DFT results

crystal	space group	method	calculated electronic band gap [eV]
Au2 Fe2 Rh1	I4/mmm	DFT (r2SCAN)	0.00